First-principles data

compound	space group	system	theory	surface energy [J/m²]
CoTaB2	Pnma	(112) surface, non-spin-polarized	r2SCAN	3.21